Relaxed structures from a DFT study of a Si dangling bond (backed by two Si and one O) near the interface of Al2O3 on Si(001)

They can include metastable forms and reference structures, such as a clean host or a free molecule. Learned potentials proposed many of the starting structures, and made any amorphous part.

A reaction's end (Al54H6O94Si104), relaxed in r2SCAN:
258
Lattice="10.8885 0 0 0 10.8885 0 0.0498 0.3116 31.9149" pbc="T T T"
O 1.46 4.335 0.015
O 4.027 7.085 0.11
Si 8.337 2.582 0.536
Si 0.203 5.334 0.513
Si 5.114 5.933 0.538
Si 6.023 10.417 0.479
Si 2.612 3.318 0.62
Si 7.761 8.767 0.638
Si 10.674 0.44 0.669
Si 3.018 8.229 0.72
Si 6.853 1.339 1.841
Si 1.472 1.59 1.841
Si 1.358 6.967 1.825
Si 6.816 6.986 1.831
Si 9.553 4.17 1.852
Si 9.493 9.711 1.902
Si 4.114 4.383 2.024
Si 4.304 9.681 1.968
Si 2.839 0.187 3.182
Si 5.513 2.848 3.159
Si 8.208 5.596 3.155
Si 0.031 8.333 3.188
Si 0.037 2.863 3.263
Si 2.689 5.681 3.332
Si 8.199 0.15 3.353
Si 5.538 8.282 3.354
Si 6.861 4.228 4.541
Si 1.427 9.706 4.532
Si 4.145 1.543 4.587
Si 1.373 4.246 4.637
Si 9.554 6.965 4.561
Si 9.588 1.52 4.651
Si 4.108 6.98 4.671
Si 6.872 9.651 4.702
Si 5.492 5.573 5.943
Si 0.075 0.142 5.952
Si 5.483 0.169 5.982
Si 2.766 2.881 5.961
Si 8.211 2.903 5.962
Si 0.017 5.619 5.968
Si 8.239 8.292 6.009
Si 2.751 8.364 5.971
Si 1.412 1.509 7.331
Si 6.857 1.531 7.335
Si 4.132 4.236 7.315
Si 9.56 4.255 7.34
Si 6.845 6.931 7.335
Si 1.401 6.98 7.325
Si 4.113 9.698 7.345
Si 9.609 9.679 7.328
Si 2.754 0.152 8.71
Si 8.237 0.155 8.679
Si 0.034 2.872 8.685
Si 5.483 2.892 8.685
Si 2.778 5.604 8.671
Si 8.207 5.598 8.713
Si 0.057 8.334 8.701
Si 5.483 8.315 8.684
Si 4.126 1.521 10.031
Si 1.406 4.242 10.025
Si 9.569 6.991 10.046
Si 6.87 9.676 10.033
Si 9.571 1.512 10.083
Si 6.848 4.234 10.065
Si 4.135 6.947 10.064
Si 1.395 9.681 10.091
Si 5.523 0.184 11.362
Si 2.748 2.858 11.381
Si 8.177 2.861 11.439
Si 0.045 5.621 11.367
Si 5.534 5.616 11.439
Si 2.761 8.298 11.42
Si 8.213 8.327 11.435
Si 0.028 0.144 11.472
Si 4.162 4.182 12.696
Si 9.54 4.295 12.708
Si 4.184 9.692 12.672
Si 1.405 1.525 12.804
Si 6.83 1.486 12.839
Si 1.38 6.937 12.784
Si 6.904 6.97 12.852
Si 9.521 9.686 12.853
Si 2.82 5.522 14.011
Si 10.842 2.944 14.058
Si 5.528 8.425 14.103
Si 2.854 10.996 14.06
Si 5.447 2.864 14.171
Si 8.271 5.573 14.23
Si 10.876 8.278 14.17
Si 8.148 0.149 14.28
Si 4.148 6.975 15.262
Si 1.441 4.192 15.369
Si 1.436 9.678 15.371
Si 9.496 1.66 15.524
Si 6.825 4.195 15.543
Si 4.096 1.474 15.565
Si 9.595 6.944 15.689
Si 6.762 9.683 15.724
Si 0.455 0.606 16.419
Si 2.155 2.284 16.579
Si 2.671 8.14 16.62
Si 5.682 5.904 16.65
Si 0.516 5.806 16.761
Si 7.969 8.099 17.033
Si 5.584 0.431 17.104
Si 7.951 2.726 17.052
O 1.57 7.02 17.161
O 6.847 6.904 17.293
O 6.96 1.381 17.518
H 0.138 0.313 17.846
H 4.885 5.362 17.767
O 3.598 8.718 17.799
O 2.195 2.354 18.242
O 0.429 5.038 18.205
O 8.518 8.751 18.4
O 8.29 3.345 18.481
O 5.182 0.374 18.741
Al 1.61 0.851 19.291
Al 1.054 3.627 19.254
O 1.501 10.027 19.275
Al 7.019 0.881 19.42
Al 3.74 8.261 19.457
O 8.781 0.606 19.61
O 2.496 4.669 19.6
O 5.442 7.615 19.6
O 0.337 2.05 19.68
O 5.412 4.699 19.827
Al 1.163 6.048 19.758
O 7.923 5.609 19.866
Al 8.648 9.63 19.94
Al 6.26 6.151 20.041
O 2.254 7.472 20.002
O 10.695 7.208 20.095
Al 7.638 3.772 20.156
O 6.581 2.294 20.321
O 6.907 10.156 20.318
Al 4.428 0.202 20.43
Al 0.864 8.781 20.356
O 2.882 1.044 20.524
Al 9.833 1.593 20.637
Al 3.902 4.426 20.581
O 0.266 4.681 20.574
Al 9.13 6.62 20.711
O 4.284 9.392 20.709
O 10.177 9.628 20.806
Al 6.028 8.704 20.981
O 8.088 8.101 21.091
O 9.075 3.124 21.173
O 4.133 3.029 21.631
O 6.107 6.616 21.791
O 5.233 0.725 21.928
O 10.631 0.928 22.047
O 3.409 5.493 22.011
Al 2.802 1.915 22.068
Al 5.85 2.496 22.073
O 6.931 4.053 22.056
O 1.39 9.216 22.112
Al 10.452 4.422 22.156
O 9.092 5.679 22.24
O 1.514 3.125 22.37
Al 10.65 10.032 22.518
O 6.224 9.134 22.747
Al 4.656 6.459 22.764
O 7.37 1.666 22.913
Al 8.217 8.439 22.893
Al 6.674 10.928 22.915
Al 8.331 3.113 22.979
Al 2.178 4.641 22.99
O 0.725 5.603 23.064
Al 7.224 5.568 23.104
O 10.007 8.3 23.182
O 8.364 10.215 23.24
O 3.99 7.96 23.269
O 2.185 0.91 23.358
Al 2.438 8.772 23.412
Al 0.427 1.793 23.536
O 10.074 3.158 23.462
O 5.291 2.724 23.969
O 5.487 5.557 23.997
Al 10.912 6.988 23.959
O 7.66 7.142 23.959
O 10.757 10.821 24.246
O 7.955 4.341 24.31
Al 4.992 9.176 24.282
O 2.991 4.103 24.43
O 5.745 10.827 24.51
O 1.475 7.844 24.576
Al 4.746 4.193 24.721
O 3.221 9.767 24.719
Al 9.139 10.486 24.83
Al 2.17 0.449 25.112
Al 5.079 1.422 25.099
O 1.047 2.045 25.332
O 10.252 6.161 25.368
Al 8.873 5.062 25.59
Al 7.405 7.673 25.648
O 3.458 1.586 25.74
O 5.717 8.284 25.651
O 8.556 9.047 25.686
Al 2.319 3.161 25.895
O 8.567 0.616 26.169
Al 2.014 8.426 26.202
O 7.705 6.08 26.435
O 1.459 10.209 26.44
O 4.459 4.318 26.5
O 1.835 4.899 26.527
O 5.881 2.021 26.564
O 9.872 4.222 26.81
O 3.48 7.417 26.756
Al 0.277 5.721 26.934
Al 3.356 5.684 27.074
Al 7.36 1.369 27.159
O 0.828 7.496 27.186
Al 5.181 8.086 27.414
Al 8.244 9.748 27.35
Al 4.706 2.831 27.696
O 7.281 8.277 27.676
Al 0.431 10.869 27.735
O 2.738 2.882 27.844
O 9.958 9.714 27.932
Al 9.673 2.97 27.977
O 7.958 2.653 28.151
Al 7.617 6.574 28.159
O 7.072 10.879 28.196
O 10.584 1.501 28.332
O 5.671 6.538 28.276
Al 10.639 8.113 28.45
O 4.699 9.398 28.389
O 9.466 6.832 28.461
O 0.532 5.174 28.703
O 4.455 1.316 28.76
O 3.308 5.3 28.859
O 5.605 3.768 28.958
Al 1.929 4.165 28.994
O 1.781 10.93 28.959
Al 2.735 1.521 29.117
Al 5.481 10.735 29.097
O 7.952 5.237 29.31
Al 4.999 5.392 29.414
Al 7.3 3.634 29.511
Al 9.813 5.391 29.605
O 9.844 3.497 29.681
O 0.508 8.528 29.891
O 1.556 2.66 29.967
Al 10.78 2.038 30.166
Al 1.329 9.899 30.364
O 5.759 10.892 30.819
O 0.309 0.376 31.018
H 3.222 0.517 31.06
H 3.342 1.26 31.107
O 5.51 5.523 31.052
O 3.654 3.241 31.231
O 7.48 3.153 31.153
O 10.257 6.029 31.154
H 8.238 8.705 31.171
H 4.586 3.454 31.384
O 2.544 9.54 31.491
O 9.746 1.976 31.876

A reaction's end (Al54H6O94Si104), relaxed in HSE06:
258
Lattice="10.8885 0 0 0 10.8885 0 0.0498 0.3116 31.9149" pbc="T T T"
O 9.697 1.708 0.009
O 1.35 4.324 0.168
O 3.973 7.06 0.173
Si 5.998 10.4 0.529
Si 8.327 2.591 0.557
Si 0.12 5.359 0.585
Si 5.075 5.917 0.552
Si 10.666 0.488 0.672
Si 7.735 8.761 0.673
Si 2.476 3.341 0.836
Si 2.961 8.197 0.773
Si 6.827 1.348 1.854
Si 9.482 4.185 1.912
Si 1.31 6.964 1.897
Si 6.763 6.987 1.866
Si 9.478 9.738 1.905
Si 1.398 1.58 1.981
Si 4.258 9.668 2
Si 4.091 4.403 2.08
Si 2.815 0.176 3.245
Si 5.481 2.845 3.189
Si 8.151 5.614 3.205
Si 10.878 8.355 3.225
Si 10.855 2.889 3.341
Si 8.173 0.16 3.365
Si 2.665 5.696 3.391
Si 5.503 8.29 3.391
Si 4.121 1.548 4.627
Si 6.816 4.233 4.58
Si 9.516 6.98 4.595
Si 1.39 9.707 4.58
Si 9.532 1.527 4.701
Si 1.346 4.257 4.684
Si 4.075 7 4.72
Si 6.849 9.662 4.722
Si 0.041 0.155 5.985
Si 5.464 0.175 6.011
Si 2.738 2.886 5.995
Si 8.166 2.914 6.004
Si 5.456 5.582 5.978
Si 10.877 5.637 5.999
Si 8.209 8.305 6.039
Si 2.718 8.376 6.017
Si 4.102 4.242 7.347
Si 1.385 1.516 7.36
Si 6.826 1.537 7.372
Si 9.533 4.265 7.364
Si 6.818 6.939 7.36
Si 1.372 6.987 7.361
Si 4.091 9.71 7.374
Si 9.582 9.688 7.356
Si 2.732 0.162 8.734
Si 8.215 0.164 8.704
Si 5.455 2.901 8.713
Si 10.899 2.882 8.706
Si 2.753 5.611 8.697
Si 8.184 5.608 8.733
Si 0.032 8.346 8.727
Si 5.46 8.323 8.706
Si 1.385 4.247 10.045
Si 4.103 1.528 10.054
Si 9.554 1.52 10.101
Si 6.829 4.242 10.082
Si 4.116 6.954 10.081
Si 9.549 6.997 10.065
Si 1.377 9.689 10.11
Si 6.852 9.681 10.05
Si 5.508 0.192 11.372
Si 2.729 2.865 11.399
Si 8.161 2.87 11.449
Si 0.029 5.629 11.379
Si 2.745 8.306 11.432
Si 8.196 8.334 11.449
Si 10.903 0.154 11.486
Si 5.519 5.625 11.452
Si 4.15 4.188 12.702
Si 9.528 4.301 12.712
Si 4.173 9.697 12.678
Si 1.393 1.53 12.82
Si 6.818 1.494 12.843
Si 1.369 6.942 12.791
Si 6.892 6.975 12.862
Si 9.511 9.691 12.859
Si 2.811 5.528 14.013
Si 10.831 2.951 14.06
Si 5.518 8.431 14.105
Si 2.85 11.002 14.065
Si 5.441 2.873 14.171
Si 8.266 5.579 14.231
Si 10.869 8.284 14.171
Si 8.141 0.155 14.275
Si 4.146 6.974 15.262
Si 1.432 4.196 15.363
Si 1.437 9.677 15.366
Si 9.492 1.662 15.517
Si 6.827 4.199 15.539
Si 4.098 1.48 15.56
Si 9.594 6.946 15.684
Si 6.763 9.689 15.714
Si 0.46 0.612 16.399
Si 2.152 2.288 16.563
Si 5.69 5.91 16.644
Si 2.669 8.138 16.616
Si 0.514 5.809 16.76
Si 7.955 2.727 17.042
Si 7.973 8.107 17.02
Si 5.599 0.438 17.09
O 1.562 7.024 17.144
O 6.85 6.917 17.272
O 6.972 1.382 17.503
H 0.147 0.321 17.826
H 4.911 5.364 17.771
O 3.593 8.705 17.797
O 2.184 2.354 18.223
O 0.441 5.041 18.204
O 8.523 8.759 18.382
O 8.299 3.341 18.468
O 5.204 0.374 18.723
Al 1.063 3.623 19.247
Al 1.613 0.847 19.28
O 1.489 10.027 19.273
Al 7.034 0.878 19.407
Al 3.741 8.252 19.452
O 8.791 0.597 19.603
O 2.499 4.664 19.603
O 5.438 7.597 19.612
O 0.347 2.046 19.673
O 5.403 4.698 19.822
Al 1.166 6.038 19.756
O 7.926 5.597 19.858
Al 8.655 9.621 19.928
Al 6.264 6.137 20.049
O 2.253 7.467 19.995
Al 7.657 3.762 20.146
O 10.699 7.195 20.091
O 6.595 2.291 20.304
Al 0.864 8.773 20.349
O 6.919 10.152 20.307
Al 4.445 0.204 20.405
O 2.898 1.041 20.497
Al 9.845 1.584 20.627
Al 3.903 4.417 20.583
O 0.276 4.668 20.57
Al 9.135 6.609 20.701
O 4.295 9.397 20.681
O 10.177 9.612 20.802
Al 6.032 8.707 20.961
O 8.092 8.088 21.074
O 9.085 3.112 21.16
O 4.141 3.013 21.614
O 6.126 6.593 21.792
O 5.249 0.72 21.902
O 10.645 0.915 22.027
Al 2.814 1.897 22.049
O 6.948 4.042 22.043
O 3.422 5.474 22.022
Al 5.863 2.491 22.052
Al 10.463 4.415 22.15
O 1.389 9.195 22.106
O 9.104 5.668 22.226
O 1.541 3.112 22.381
Al 10.656 10.023 22.508
O 6.23 9.124 22.723
Al 4.673 6.448 22.757
O 7.378 1.658 22.9
Al 8.228 8.424 22.875
Al 6.687 10.917 22.882
Al 8.344 3.104 22.961
Al 2.188 4.629 22.998
O 0.736 5.591 23.057
Al 7.24 5.557 23.09
O 4.001 7.949 23.245
O 10.015 8.288 23.177
O 8.37 10.201 23.212
O 2.188 0.88 23.325
O 10.09 3.139 23.441
Al 2.449 8.758 23.398
Al 0.444 1.77 23.522
O 5.297 2.731 23.933
Al 0.039 6.981 23.947
O 7.671 7.131 23.943
O 5.505 5.551 23.988
O 10.748 10.822 24.226
O 7.982 4.336 24.294
Al 5.004 9.168 24.255
O 2.989 4.136 24.468
O 5.765 10.814 24.476
O 1.492 7.83 24.568
Al 4.761 4.189 24.704
O 3.242 9.755 24.686
Al 9.138 10.471 24.805
Al 2.206 0.429 25.081
Al 5.13 1.42 25.057
O 1.087 2.019 25.312
O 10.292 6.138 25.359
Al 8.897 5.055 25.576
Al 7.413 7.665 25.629
O 5.723 8.276 25.628
O 3.504 1.565 25.67
O 8.566 9.029 25.652
Al 2.374 3.101 25.889
O 8.555 0.578 26.158
Al 2.019 8.418 26.195
O 7.744 6.085 26.422
O 1.487 10.201 26.415
O 5.943 2.035 26.506
O 4.519 4.324 26.479
O 1.865 4.831 26.665
O 3.492 7.409 26.741
O 9.881 4.221 26.808
Al 0.282 5.731 26.94
Al 3.432 5.679 27.068
Al 7.384 1.36 27.163
O 0.828 7.5 27.182
Al 8.268 9.745 27.308
Al 5.214 8.075 27.399
O 7.283 8.276 27.634
Al 4.767 2.821 27.658
Al 0.46 10.883 27.716
O 2.832 2.825 27.776
O 9.976 9.732 27.874
Al 9.676 2.987 27.995
Al 7.639 6.578 28.145
O 7.972 2.638 28.169
O 7.116 10.866 28.209
O 10.619 1.532 28.313
O 5.688 6.519 28.254
Al 10.649 8.149 28.449
O 4.746 9.357 28.413
O 9.454 6.886 28.509
O 4.552 1.281 28.651
O 0.51 5.226 28.701
Al 1.927 4.185 28.751
O 3.343 5.279 28.837
O 1.798 10.963 28.92
O 5.618 3.756 28.961
Al 2.827 1.507 29.134
Al 5.528 10.712 29.064
O 7.97 5.229 29.287
Al 5.02 5.382 29.414
Al 7.31 3.633 29.523
Al 9.822 5.42 29.625
O 9.874 3.513 29.689
O 1.634 2.774 29.865
O 0.503 8.655 29.86
Al 10.887 2.103 30.128
Al 1.381 9.985 30.369
O 3.293 1.049 30.897
O 5.626 10.906 30.857
O 0.368 0.483 31.03
H 4.206 0.635 30.98
O 5.484 5.559 31.053
O 7.502 3.169 31.161
O 10.228 6.047 31.191
H 8.197 8.697 31.205
H 3.254 1.841 31.464
H 3.396 3.238 31.613
O 2.475 9.48 31.553

A reaction's end (Al54H6O94Si104), relaxed in HSE06:
258
Lattice="10.8885 0 0 0 10.8885 0 0.0498 0.3116 31.9149" pbc="T T T"
O 1.483 4.161 0.129
O 4.034 7.052 0.197
Si 8.332 2.56 0.54
Si 5.994 10.371 0.509
Si 2.58 3.054 0.641
Si 0.257 5.221 0.56
Si 5.128 5.891 0.555
Si 10.675 0.462 0.683
Si 7.732 8.719 0.661
Si 2.995 8.16 0.805
Si 6.871 1.283 1.851
Si 9.548 4.121 1.883
Si 4.139 4.23 1.927
Si 1.374 6.859 1.886
Si 6.809 6.938 1.874
Si 9.505 9.665 1.872
Si 1.419 1.506 1.987
Si 4.291 9.632 2.012
Si 5.53 2.777 3.166
Si 8.211 5.554 3.184
Si 0.027 8.271 3.189
Si 2.835 0.111 3.254
Si 0.006 2.83 3.336
Si 2.73 5.536 3.308
Si 8.219 0.087 3.35
Si 5.535 8.229 3.387
Si 4.155 1.494 4.613
Si 6.864 4.169 4.554
Si 9.555 6.923 4.583
Si 1.417 9.623 4.565
Si 9.573 1.454 4.687
Si 1.386 4.191 4.671
Si 4.111 6.882 4.664
Si 6.881 9.604 4.714
Si 0.076 0.082 5.974
Si 5.493 0.118 5.998
Si 2.773 2.824 5.989
Si 8.201 2.845 5.986
Si 5.502 5.512 5.959
Si 0.029 5.579 5.984
Si 8.242 8.247 6.028
Si 2.753 8.273 5.974
Si 1.416 1.451 7.347
Si 4.137 4.186 7.335
Si 9.566 4.205 7.345
Si 6.849 6.88 7.346
Si 4.116 9.632 7.339
Si 6.853 1.481 7.362
Si 1.403 6.927 7.353
Si 9.609 9.631 7.351
Si 2.762 0.091 8.713
Si 8.241 0.111 8.697
Si 0.039 2.824 8.692
Si 5.484 2.846 8.707
Si 2.785 5.555 8.689
Si 8.216 5.55 8.72
Si 0.061 8.29 8.72
Si 5.487 8.266 8.691
Si 4.125 1.47 10.039
Si 1.409 4.194 10.033
Si 6.871 9.631 10.04
Si 9.576 1.472 10.094
Si 6.853 4.193 10.075
Si 4.14 6.906 10.075
Si 9.572 6.945 10.057
Si 1.401 9.639 10.104
Si 5.529 0.142 11.367
Si 2.75 2.812 11.388
Si 8.183 2.825 11.446
Si 0.054 5.58 11.371
Si 5.541 5.58 11.447
Si 2.768 8.259 11.43
Si 8.216 8.287 11.44
Si 0.036 10.997 11.48
Si 4.163 4.146 12.695
Si 9.547 4.262 12.71
Si 4.189 9.657 12.679
Si 1.408 1.49 12.816
Si 6.833 1.452 12.84
Si 1.386 6.899 12.788
Si 6.908 6.937 12.859
Si 9.523 9.652 12.853
Si 2.826 5.487 14.015
Si 10.845 2.913 14.063
Si 5.535 8.395 14.109
Si 2.864 10.968 14.064
Si 5.452 2.835 14.167
Si 8.283 5.546 14.227
Si 10.881 8.247 14.165
Si 8.154 11.009 14.278
Si 4.156 6.942 15.266
Si 1.438 4.166 15.37
Si 1.442 9.649 15.36
Si 9.498 1.633 15.525
Si 6.837 4.171 15.528
Si 4.1 1.454 15.564
Si 9.6 6.923 15.686
Si 6.768 9.666 15.723
Si 0.465 0.579 16.407
Si 2.153 2.261 16.576
Si 5.705 5.88 16.643
Si 2.674 8.114 16.613
Si 0.516 5.785 16.763
Si 7.954 2.71 17.048
Si 7.979 8.088 17.032
Si 5.595 0.421 17.102
O 1.569 6.998 17.14
O 6.864 6.888 17.272
O 6.967 1.368 17.513
H 0.149 0.282 17.832
H 4.935 5.321 17.769
O 3.584 8.698 17.794
O 2.178 2.34 18.236
O 0.429 5.032 18.213
O 8.52 8.745 18.396
O 8.279 3.346 18.469
O 5.184 0.377 18.731
Al 1.61 0.847 19.308
Al 1.055 3.62 19.26
O 1.496 10.026 19.286
Al 7.018 0.886 19.423
Al 3.73 8.26 19.455
O 8.775 0.609 19.62
O 2.487 4.665 19.61
O 5.435 7.617 19.591
O 0.338 2.043 19.69
O 5.385 4.711 19.836
Al 1.153 6.039 19.771
O 7.908 5.613 19.871
Al 8.639 9.63 19.939
Al 6.243 6.153 20.042
O 2.241 7.47 20.001
O 10.686 7.197 20.113
Al 7.64 3.774 20.151
O 6.577 2.304 20.314
O 6.899 10.155 20.303
Al 4.436 0.199 20.42
Al 0.853 8.781 20.363
O 2.888 1.038 20.53
Al 9.83 1.593 20.646
Al 3.886 4.427 20.599
O 0.27 4.662 20.583
Al 9.11 6.634 20.718
O 4.288 9.392 20.698
O 10.169 9.632 20.802
Al 6.031 8.701 20.978
O 8.076 8.111 21.096
O 9.062 3.124 21.168
O 4.124 3.025 21.628
O 6.089 6.643 21.781
O 5.235 0.732 21.913
O 3.401 5.49 22.035
O 10.626 0.935 22.059
Al 2.818 1.889 22.088
Al 5.843 2.507 22.064
O 6.925 4.066 22.053
O 1.365 9.213 22.116
Al 10.436 4.437 22.156
O 9.082 5.684 22.238
O 1.54 3.108 22.416
Al 10.628 10.039 22.522
O 6.235 9.147 22.749
Al 4.641 6.489 22.754
O 7.344 1.689 22.923
Al 8.195 8.463 22.909
Al 6.668 10.942 22.912
Al 8.32 3.127 22.977
Al 2.173 4.638 23.016
O 0.722 5.604 23.053
Al 7.215 5.578 23.1
O 3.97 7.997 23.247
O 9.987 8.305 23.182
O 8.384 10.254 23.195
O 2.183 0.887 23.375
O 10.067 3.169 23.445
Al 2.407 8.786 23.42
Al 0.445 1.814 23.53
Al 10.902 6.995 23.935
O 5.249 2.748 23.952
O 5.481 5.583 23.974
O 7.643 7.14 23.951
O 7.94 4.353 24.318
Al 4.958 9.193 24.279
O 10.771 10.819 24.264
O 2.974 4.171 24.499
O 5.694 10.842 24.485
O 1.458 7.84 24.573
Al 4.752 4.227 24.712
O 3.164 9.742 24.764
Al 9.133 10.519 24.812
Al 5.052 1.443 25.082
Al 2.106 0.445 25.159
O 1.046 2.079 25.322
O 10.262 6.124 25.329
Al 8.869 5.054 25.6
Al 7.367 7.686 25.632
O 5.672 8.285 25.629
O 8.46 9.083 25.588
O 3.437 1.58 25.715
Al 2.362 3.117 25.907
O 8.444 0.65 26.087
Al 2.011 8.481 26.194
O 5.864 2.082 26.525
O 4.56 4.424 26.481
O 7.778 6.141 26.473
O 1.494 10.233 26.568
O 1.876 4.875 26.691
O 9.895 4.2 26.793
O 3.461 7.474 26.773
Al 0.283 5.745 26.869
Al 7.329 1.428 27.144
Al 3.459 5.747 27.064
O 0.756 7.516 27.107
Al 8.153 9.836 27.24
Al 5.194 8.174 27.42
O 7.222 8.348 27.603
Al 4.793 2.935 27.698
O 9.838 9.801 27.719
O 2.897 2.964 27.819
Al 9.698 2.946 27.983
Al 0.538 10.75 28.02
O 7.971 2.69 28.13
Al 7.621 6.682 28.189
O 7.037 10.945 28.182
O 5.681 6.623 28.284
Al 10.558 8.272 28.27
O 10.598 1.468 28.434
O 4.7 9.478 28.399
O 0.443 5.332 28.645
Al 1.888 4.334 28.696
O 9.394 7.075 28.688
O 3.351 5.371 28.84
O 4.601 1.491 28.865
O 5.683 3.874 28.944
O 2.066 0.388 29.099
Al 5.47 10.82 29.117
Al 2.913 1.875 29.317
O 7.984 5.307 29.297
O 0.677 9.265 29.263
Al 5.038 5.457 29.411
Al 7.374 3.689 29.512
Al 9.808 5.486 29.62
O 9.816 3.557 29.667
O 1.516 2.969 29.82
Al 10.852 2.157 30.152
H 2.276 7.023 30.3
Al 1.588 10.177 30.367
H 1.553 7.007 30.463
O 5.68 10.901 30.869
O 5.541 5.588 31.039
O 0.477 0.538 31.076
O 3.456 2.549 31.235
O 7.495 3.183 31.16
O 10.379 6.01 31.185
H 8.194 8.642 31.195
H 4.398 2.414 31.409
O 2.451 9.433 31.584
O 9.751 1.984 31.887
